r2SCAN predicts that Cu2MgS4Si (space group Pmn21, #31) has a ⟨ε_static⟩ of 8.0, a mean polar phonon frequency of 47 meV and an average phonon energy of 30 meV.
r2SCAN predicts that yttrium indate (space group P63cm, #185) has a ⟨ε_static⟩ of 12.5, a mean polar phonon frequency of 67 meV and an average phonon energy of 40 meV. Experimentally, it has a static permittivity of 10 (hexagonal, 298 K, impedance analysis).
r2SCAN gives spinel zinc thioindate a ⟨ε_static⟩ of 13.1, a mean polar phonon frequency of 39 meV and an average phonon energy of 24 meV.
r2SCAN predicts that AlInO3 (space group P63/mmc, #194) has a ⟨ε_static⟩ of 9.7, a mean polar phonon frequency of 82 meV and an average phonon energy of 51 meV.
r2SCAN gives Al5C3N (space group P63/mmc, #194) a ⟨ε_static⟩ of 17.5, a mean polar phonon frequency of 83 meV and an average phonon energy of 60 meV.
r2SCAN gives α-yttrium sulfofluoride (space group P4/nmm, #129) a ⟨ε_static⟩ of 15.3, a mean polar phonon frequency of 47 meV and an average phonon energy of 29 meV.
r2SCAN gives Al2SbAs (space group I-42d) a ⟨ε_static⟩ of 11.0, a mean polar phonon frequency of 46 meV and an average phonon energy of 27 meV.
r2SCAN gives rocksalt magnesium monoxide a ⟨ε_static⟩ of 9.9, a mean polar phonon frequency of 89 meV and an average phonon energy of 49 meV. When MgO (Fm-3m) is measured, the static permittivity is 9.8 (bulk).
r2SCAN gives barium zinc tungstate (space group Fm-3m, #225) a ⟨ε_static⟩ of 29.3, a mean polar phonon frequency of 64 meV and an average phonon energy of 37 meV. When Ba2ZnWO6 (Fm-3m) is measured, the static permittivity is 29.1 (ceramic, at 6.8 GHz, sintered at 1330 C).
r2SCAN gives O8Sn3Ti (space group Immm, #71) a ⟨ε_static⟩ of 18.3, a mean polar phonon frequency of 78 meV and an average phonon energy of 48 meV.
r2SCAN gives Sr2MgWO6 (space group I4/m) a ⟨ε_static⟩ of 19.7, a mean polar phonon frequency of 68 meV and an average phonon energy of 42 meV.
r2SCAN predicts that ordered Cd0.125Zn0.875Se (space group F-43m, #216) has a ⟨ε_static⟩ of 9.7, a mean polar phonon frequency of 30 meV and an average phonon energy of 18 meV.